Simulation summary

r2SCAN+U predicts that HfMnO3 (Pba2) has a ΔEf of -3.1 eV/atom.

r²SCAN predicts that W4Mo4Re3Si22 (C2/m) has a ΔEf of -0.4 eV/atom.

r²SCAN predicts that TaAg3S4 (I-42m) has a ΔEf of -0.6 eV/atom.

r²SCAN gives Co2GeSi (P21) a ΔEf of -0.2 eV/atom.

r²SCAN predicts that Bi4PbBa3O12 (R-3) has a ΔEf of -1.8 eV/atom.

r²SCAN predicts that Pt3MgO6 (Cmmm) has a ΔEf of -1.1 eV/atom.

r²SCAN gives PtRh3CsGe3 (Cmmm) a ΔEf of -0.5 eV/atom.

r²SCAN predicts that ZnRuNi6 (I41/amd) has a ΔEf of 0.0 eV/atom.

r²SCAN predicts that Ti3Ac4O12 (I4/mmm) has a ΔEf of -3.6 eV/atom.

r2SCAN+rVV10 gives TaAuAg2Te4 (P-42m) a ΔEf of -0.2 eV/atom.

r²SCAN gives Ti8N9 (I4/mmm) a ΔEf of -1.9 eV/atom.

r²SCAN predicts that AlZn4Cd2CuS8 (P-42m) has a ΔEf of -0.9 eV/atom.

r²SCAN gives Al2Ru3Te (P4/nmm) a ΔEf of -0.4 eV/atom.

r²SCAN predicts that Sc5Sb3O12 (I-43m) has a ΔEf of -2.8 eV/atom.

r2SCAN+rVV10 gives Ta2Ba2O7 (Cmcm) a ΔEf of -3.4 eV/atom.

r2SCAN+rVV10 gives Al4Sb2Te2Se (Cc) a ΔEf of -0.5 eV/atom.

r²SCAN predicts that PtPd2S (Cmcm) has a ΔEf of -0.2 eV/atom.

GGA-PBEsol gives Nb8Li5O16 (P-3m1) a ΔEf of -2.5 eV/atom.

GGA-PBEsol gives SnPbGa3Ti10C6 (P3m1) a ΔEf of -0.8 eV/atom.

r2SCAN+rVV10 gives BaIr2Ge2 (I4/mmm) a ΔEf of -0.7 eV/atom.

r²SCAN predicts that Pd4Sb (I4/m) has a ΔEf of -0.3 eV/atom.

r2SCANh predicts that In3AsTe3 (Cm) has a ΔEf of -0.5 eV/atom.

r²SCAN gives GaIr3La2 (R-3m) a ΔEf of -0.8 eV/atom.

r²SCAN gives ZrTaOs2 (Fm-3m) a ΔEf of -0.4 eV/atom.